First-principles data

- SrMgPt2Al (space group I-4m2): SevenNet-0 (machine-learned potential) incompressibility 86 GPa
- Cs2MgZnSTe2 (space group #8): PET-OMAD-S (machine-learned potential) incompressibility 19 GPa
- Y2ZnAl3 (space group #156): PBEsol incompressibility 79 GPa
- Ba2AuO2F (space group #166): PBEsol incompressibility 48 GPa
- HfTiCu (space group #129): MACE-MPA-0 (machine-learned potential) incompressibility 114 GPa
- Ag2CuGeTe4 (space group #121): PBEsol incompressibility 53 GPa
- MgSbSe2I (space group #12): PBEsol incompressibility 34 GPa
- Li2NbPO6 (space group #148): PBEsol incompressibility 182 GPa
- Ti2GeN (space group #194): HSE06 incompressibility 191 GPa
- SrCaWMoO8 (space group #82): PET-OMat-S (machine-learned potential) incompressibility 67 GPa
- LaYV2O8 (space group #119): PBEsol incompressibility 125 GPa
- Zr3CoNi2Zn3 (space group #189): PET-OMat-S (machine-learned potential) incompressibility 127 GPa